W4B3 (C2/m, #12)
functional: r²SCAN
magnetization M: 0.00 μB/atom

NiFe3Mo6N2 (P21, #4)
functional: r²SCAN
magnetization M: 0.66 μB/atom

Ag3SrAs2 (C2/m, #12)
functional: r²SCAN
magnetization M: 0.00 μB/atom

cubic perovskite barium thorate
functional: r²SCAN
magnetization M: 0.00 μB/atom

anti-K2NiF4-type Sr4Sb2O
functional: r2SCAN+rVV10
magnetization M: 0.00 μB/atom

AcMg4Pd2 (P42/mnm)
functional: r²SCAN
magnetization M: 0.00 μB/atom

Nb2Ti3Ge3 (P63/mcm, #193)
functional: r2SCAN+rVV10
magnetization M: 0.00 μB/atom

Rh17CrV36C18 (P-6m2, #187)
functional: GGA-PBEsol
magnetization M: 0.00 μB/atom

Ga2Zr (I41/amd, #141)
functional: BEEF-vdW
magnetization M: 0.00 μB/atom

SrRhCu (Imma)
functional: r²SCAN
magnetization M: 0.00 μB/atom

Pa2PtAl3 (P63/mmc)
functional: r²SCAN
magnetization M: 0.00 μB/atom

catamarcaite Cu6GeWS8
functional: r²SCAN
magnetization M: 0.00 μB/atom

InZnPd (Pnma, #62)
functional: r2SCAN+rVV10
magnetization M: 0.00 μB/atom

MoV2O8 (Cmm2, #35)
functional: r2SCAN+rVV10
magnetization M: 0.00 μB/atom

OsTcNb2 (Fm-3m, #225)
functional: r²SCAN
magnetization M: 0.00 μB/atom

Hf5Zr3N2 (C2/m)
functional: r²SCAN
magnetization M: 0.00 μB/atom

RuCu8Ag16P7Se32 (P1, #1)
functional: r²SCAN
remark: the magnetic order is undecided
magnetization M: 0.02 μB/atom

PbFCl-type calcium fluorobromide
functional: r²SCAN
magnetization M: 0.00 μB/atom

Ga3Ag5Mg2 (P4/mmm, #123)
functional: r²SCAN
magnetization M: 0.00 μB/atom

Mn4AgO8 (I4/m, #87)
functional: r²SCAN
magnetization M: 0.00 μB/atom

O'-form diphosphorus pentoxide
functional: r2SCAN+rVV10
magnetization M: 0.00 μB/atom

Zn8Ge4Si4AsP15 (P1)
functional: r2SCANh
magnetization M: 0.00 μB/atom

V12PtCa3O32 (P1, #1)
functional: HSE
remark: the magnetic order is undecided
magnetization M: 0.08 μB/atom

TaO (Pm-3m)
functional: GGA-PBEsol
magnetization M: 0.00 μB/atom